Simulation summary

With DFT (PBEsol), we obtain for I2 K1 Tl1 (P-3m1, no. 164) a Debye temperature derived from elastic moduli of 103.0 K.